Computed values

In the lab, Al0.2Ga0.8As (alloy, F-43m) shows a band gap of 1.7 eV (film, host layers of quantum well solar cell). MS2 predicts that Ga$_{4}$AlAs$_{5}$ in Cm has a computed widest gap near the Fermi level of 1.395 eV and a computed gap between filled and empty levels of 1.395 eV.
GGA-PBEsol predicts that a substitutional Ge impurity at the Si site in B27 TiSi (25% Ge doping) has a density of states within about 0.4 eV of the Fermi level of 0.406 states/eV per atom.
PBEsol+D3 gives a substitutional Si impurity at the Sb site (3-fold site) in a sheet of Bi$_{2}$Sb$_{2}$SeTe$_{2}$S$_{3}$ (25% Si doping) an ionization energy of 4.90 eV.
optB88-vdW predicts that Cd3HgZnTe5 in P1 (remark: doubtful: it includes the strain energy of another functional's geometry) has an energy of formation of -0.32 eV/atom.
GGA-PBEsol predicts that ZrWC$_{2}$ in P$\bar{6}$m2 (remark: without LO-TO splitting) has a top optical phonon of 700 cm-1.
PBE+D3 gives In$_{3}$GaSe$_{2}$TeS in P31m (remark: doubtful: it includes the strain energy of another functional's geometry) an energy of mixing from In3GaSe2S2 and In3GaSe2Te2 in the P3m1 structure of -1.269 meV/atom.
GW (G₀W₀@PBE) gives α-CsPbI3 in Pm-3m a computed band gap of 2.07 eV.
PET-OMat-S (machine-learned potential) predicts that a neutral vacancy on the C sublattice in Nb$_{4}$CN$_{3}$ in P$\bar{3}$m1 (32-site supercell, all Δμ = 0 relative to the elemental phases) has a defect formation energy of 1.03 eV.
GGA-PBE predicts that rhombohedral BiAlO$_{3}$(11$\bar{2}$0) surface in R3c (slab thickness = 8.1 Å) has a computed band gap of 2.87 eV.
PW91 predicts that Sn$_{2}$GeSi(11$\bar{2}$0) surface in R3m (hydrogen-terminated film, 8.5 Å thick) has an ionization energy of 4.57 eV.
GGA-PBE predicts that the (001) facet of modderite (CoAs) (slab thickness = 8.8 Å) has a surface energy of 1.08 J/m2.
GGA-PBE gives BaNi$_{2}$As$_{2}$ in C2/m a lattice constant a of 12.36 Å, a lattice constant b of 4.182 Å, a lattice constant c of 4.207 Å, a density of 6.551 g/cm³, a mean distance to the nearest neighbour of 2.567 Å and a β of the conventional cell of 109.4 °.
GGA-PBEsol gives AgAl(11$\bar{2}$0) surface in P$\bar{6}$m2 (slab thickness = 5.8 Å) (remark: doubtful) a density of states within about 0.2 eV of the Fermi level of 0.339 states/eV per atom.
Measurements on ZrGeO4 (I41/a) find a bulk modulus of 238 GPa. rigid-ion Morse (force field) predicts that ZrGeO$_{4}$ in Cmmm has a bulk modulus of 275 GPa.
GGA-PBEsol predicts that ScAlN$_{2}$(11$\bar{2}$0) surface in R$\bar{3}$m (slab thickness = 7.6 Å) has a surface energy of 2.94 J/m2.
MACE-MPA-0 (machine-learned potential) gives ScNbB$_{2}$ in Pmn2$_{1}$ a shear modulus (Hill average) of 129.4 GPa and a Young's modulus (Hill average) of 316.3 GPa.
GGA-PBEsol gives Cd$_{2}$AsP$_{3}$ in C2 a lattice constant a of 9.024 Å, a lattice constant b of 7.592 Å and a lattice constant c of 4.485 Å.
GGA-PBEsol gives MnFeCo in Fmm2 (remark: doubtful) an energy of formation of 0.10 eV/atom.
GGA-PBE predicts that In substituting for Pb (site 2 of 2) in Pb3SnSe4 in R-3m (1 in 12) has a lattice constant a of 4.353 Å, a lattice constant c of 42.78 Å, a mean distance from the doped site to its 6 nearest neighbours of 3.058 Å and a change in volume per atom of -0.829 %.
MACE-MPA-0 (machine-learned potential) predicts that Cu$_{2}$InAlO$_{4}$ in P$\bar{3}$m1 has a volume of 12.3 Å³/atom.
GGA-PBE predicts that the (001) surface of HoN in Fm-3m (4.8 Å film) has a density of states within about 0.2 eV of the Fermi level of 2.096 states/eV per atom, a spin polarisation near the Fermi level of -97.78 % and a largest spin moment on one atom of 3.956 μB.
GGA-PBE gives the (010) surface of LiInSe2 in Pna21 (12.8 Å film) a mean distance to the nearest neighbour of 2.555 Å, a distance between the film's outermost nuclei of 11.20 Å and a shortest distance between two atoms of 2.464 Å.
vdW-DF-cx predicts that CoGa$_{2}$(001) surface in P4/mmm (slab thickness = 11.4 Å) has a work function of 4.06 eV.
GGA-PBEsol gives KMnFeAs$_{2}$ in Cmme an energy of formation of -0.31 eV/atom.